{"compound": "trigonal Mo4Cr3Nb2", "space_group": "P-3m1", "method": "MACE-MPA-0 (machine-learned potential)", "cell volume per atom [A^3/atom]": 15.0}